First-principles data

[PBE0] monoclinic Mo1 Nb1 Re1 S6 (Cm), isolated sheet, 2-layer-thick film: computed band gap Eg = 1.93 eV
[HSE06 hybrid DFT] rhombohedral C2 Si1 Ti1 (R3m), (11-20) face, 6.3 Å slab: computed band gap Eg = 1.58 eV
[DFT (PBE)] rhombohedral Co1 Fe4 Ni2 (R-3m), (0001) face, 5.7 Å slab: computed band gap Eg = 0.00 eV
[DFT (PBEsol)] trigonal Hf1 Se8 Sn3 (P-3m1), isolated sheet, 3-layer-thick film: computed band gap Eg = 0.23 eV